Computed values

| formula | system | functional | Ni-N bond length in the transition state (breaking bond) [Å] | modulus of the imaginary harmonic frequency of the transition structure on a rigid slab [cm^-1] | net adsorbate charge at the transition state from Bader analysis [e] | zero-point energy contribution to the forward activation barrier [eV] |
|---|---|---|---|---|---|---|
| reaction NiCp(NO)* → Ni(Cp)* + NO* on Si-terminated NiSi2(111) precovered with 15.6 Ni per nm² | periodic surface cell of 1.15 square nanometres | rev-vdW-DF2 | 2.57 | 54 | -0.47 | 0.04 |